gas-phase reaction SnF4(NMe3) → SnF4 + NMe3
functional: PBE0-D3(BJ)
Sn-N internuclear distance to the outgoing ligand in the undissociated reactant: 2.266 Å
total Mayer-Wiberg bond order to the leaving ligand: 0.40
relaxed bond force constant k_relaxed for the bond that dissociates: 115 N/m
total Bader charge of the departing ligand in the reactant complex: 0.22 e
ΔE_elec for dissociation into unrelaxed fragments: 204 kJ/mol

gaseous WF4, name: tungsten tetrafluoride
functional: ωB97X-D3(BJ)
W Hirshfeld charge: 0.69 e
net charge on each F atom from Hirshfeld population analysis: -0.17 e

gas-phase dissociative electron attachment e⁻ + GeF4(OMe2) → GeF4⁻ + Me2O
functional: ωB97M-V//ωB97X-D3(BJ)
remark: not checked against measurements
thermochemical threshold at 0 K: -1.02 eV

CCHCHCHC(C)CHC* dissociation to CCHC(C)CHCHCC* + H* at the (0001) surface of ruthenium
functional: optB88-vdW//rev-vdW-DF2
remark: the same calculation in rev-vdW-DF2 missed its lab check
energy barrier for the surface reaction from the adsorbed initial state: 1.40 eV